Computed values

* orthorhombic Ag₁₂AuSb₃ [#42]: r2SCAN (remark: doubtful: the average over energy may be far from the value at the Fermi level itself, and can even change the other way) electronic density of states near the Fermi level (within about 0.4 eV) 0.236 states/eV per atom